TlFeSe₂ (C2/m, no. 12) | r2SCAN+rVV10 | density 6.70 g/cm³ | energy above competing phases -71 meV/atom | cohesive energy 3.63 eV/atom
Sr₆CuS₃ (R3m, no. 160), no spin | r²SCAN | density 3.34 g/cm³ | cohesive energy 3.82 eV/atom | states at Fermi level 0.405 per eV per atom
UPdP (P6₃/mmc, no. 194) | GGA-PBE | density 10.90 g/cm³ | energy above competing phases 74 meV/atom | cohesive energy 5.20 eV/atom | states at Fermi level 1.58 per eV per atom
Sr2MgH2O2 (I4/mmm) | r²SCAN | density 4.22 g/cm³ | cohesive energy 4.15 eV/atom
Ba₃CaAu₂Bi₂ (P4₂/mcm, no. 132) | r2SCAN+rVV10 | density 7.92 g/cm³ | cohesive energy 3.68 eV/atom
ScIr₃B₂ (P6̄2m, no. 189) | GGA-PBE | density 13.67 g/cm³ | energy above competing phases -4 meV/atom | cohesive energy 7.06 eV/atom | states at Fermi level 0.30 per eV per atom
caesium calcium chloride (P6₃/mmc, no. 194) | r2SCAN+rVV10 | density 2.96 g/cm³ | energy above competing phases 13 meV/atom | cohesive energy 4.06 eV/atom; vs experiment: CsCaCl3 (Pm-3m): density 2.9 g/cm³
Cs₂Cd₇Te₈ (P1, no. 1) | r2SCAN+rVV10 | density 5.67 g/cm³ | energy above competing phases 39 meV/atom | cohesive energy 2.48 eV/atom
PbCdOCl₂ (C2/m, no. 12) | r²SCAN | density 6.07 g/cm³ | energy above competing phases 2 meV/atom | cohesive energy 3.25 eV/atom
PI4Cl3 (P-1) | r2SCAN+D4 | density 3.35 g/cm³
Mn₂NiCu (Fm3̄m, no. 225) | r²SCAN | density 7.54 g/cm³ | cohesive energy 3.88 eV/atom | states at Fermi level 0.50 per eV per atom
SrMgSi (P6̄2m, no. 189) | LAK | density 3.04 g/cm³ | states at Fermi level 0.01 per eV per atom
PbMnO3 (Pnma) | r2SCAN+U | density 7.83 g/cm³ | energy above competing phases 104 meV/atom
ZrFeB (P4/nmm, no. 129) | GGA-PBE | density 6.91 g/cm³ | energy above competing phases 155 meV/atom | cohesive energy 6.29 eV/atom | states at Fermi level 0.74 per eV per atom
LiCu₃Br₃Cl (R3m, no. 160) | r2SCAN+rVV10 | density 4.52 g/cm³ | cohesive energy 3.20 eV/atom
Sc₄AsP₂ (C2/c, no. 15) | r²SCAN | density 3.54 g/cm³ | energy above competing phases 77 meV/atom | cohesive energy 5.07 eV/atom | states at Fermi level 0.40 per eV per atom
Pd₃Cu₃Al₂ (Pn3̄m, no. 224) | r²SCAN | density 8.80 g/cm³ | energy above competing phases 39 meV/atom | cohesive energy 4.40 eV/atom | states at Fermi level 0.28 per eV per atom
RbCdIn₂P₃ (P4₂/mmc, no. 131) | r²SCAN | density 4.41 g/cm³ | energy above competing phases 26 meV/atom | cohesive energy 2.78 eV/atom
Y₃CHSe₂ (P6₃/mmc, no. 194) | r²SCAN | density 5.55 g/cm³ | energy above competing phases 14 meV/atom | cohesive energy 5.41 eV/atom
BaPbSi2O6 (Cmcm) | r²SCAN | density 5.26 g/cm³ | energy above competing phases -18 meV/atom | cohesive energy 5.95 eV/atom
Mg₂AlB₂ (P6̄m2, no. 187) | r²SCAN | density 2.39 g/cm³ | energy above competing phases 57 meV/atom | cohesive energy 3.94 eV/atom | states at Fermi level 0.25 per eV per atom
HfCoB (Pnma, no. 62) | GGA-PBE | density 11.50 g/cm³ | energy above competing phases 92 meV/atom | cohesive energy 6.49 eV/atom | states at Fermi level 0.63 per eV per atom
TiPt (Cmcm, no. 63), no spin | r²SCAN | density 12.54 g/cm³ | states at Fermi level 0.25 per eV per atom
SrV₂P₂ (I4/mmm, no. 139) | GGA-PBE | density 4.55 g/cm³ | energy above competing phases 75 meV/atom | cohesive energy 4.74 eV/atom | states at Fermi level 0.62 per eV per atom